Computed values

We ran r2SCAN on Cu2O4Zn in I41/amd and found that its ω_log (r2SCAN, electron doping of 0.05 e/atom) is 32.0 meV.